Computed values

Pt2Cu5Ge in Pbam
functional: DFT-r2SCAN
mass density: 12.58 g cm⁻³
decomposition energy ΔE_d (compound minus competing phases): 15 meV atom⁻¹
E_coh: 4.52 eV per atom
electronic DOS g(E_F): 0.36 per eV per atom

TaRu3 in P-6m2, neon interstitial (Ne_i)
functional: DFT-r2SCAN
remark: with the framework broken
E_bind (single Ne interstitial): -7.15 eV

La3SbO7 in Cmcm
functional: r2SCAN+rVV10
magnetic moment: 0.0 Bohr magnetons per atom

Rb2TcBr4Cl2 in I4/mmm
functional: r2SCAN+rVV10
modulus of elasticity in shear: 10 GPa
E: 25 GPa

TaNb4C4 in I4/m
functional: DFT-r2SCAN
mass density: 9.02 g cm⁻³
decomposition energy ΔE_d (compound minus competing phases): 40 meV atom⁻¹
E_coh: 7.77 eV per atom
electronic DOS g(E_F): 0.34 per eV per atom

ScPd5Te in P4/mmm, (001) surface
functional: DFT-r2SCAN
E_surf: 0.6 J/m²

RbInTe2 in I4/mcm
functional: DFT-HSE06
calculated minimum direct band gap: 2.24 eV
calculated band gap including spin-orbit coupling: 1.68 eV
mass density: 5.01 g cm⁻³
decomposition energy ΔE_d (compound minus competing phases): -53 meV atom⁻¹

Ta6Nb3Te2S3 in P21/m, (001) surface
functional: RPBE
RPBE adsorption energy of H: 0.19 eV
RPBE adsorption energy of Cl: -1.38 eV
DFT-RPBE ΔΔE_ads(H − Cl): 1.57 eV

BaIr2Si2 in P21/c, (110) surface
functional: RPBE
remark: on (110), C next to Ba and Ir, H to Ir
RPBE energy of CH4 fragments coadsorbed on neighboring sites: 0.30 eV

Ag2CdSiS4 in Pmn21
functional: G₀W₀@r2SCAN (with r2SCAN's spin-orbit coupling added)
calculated G0W0+SOC direct band gap: 2.39 eV
calculated difference between the direct and fundamental band gaps (G0W0+SOC): 0.00 eV

Y7Pd8PtBi8 in R3m, (10-14) surface
functional: DFT-r2SCAN
E_surf: 1.0 J/m²

Ag4Hg3Sn2Se9 in Cm
functional: DFT-HSE06
calculated minimum direct band gap: 0.30 eV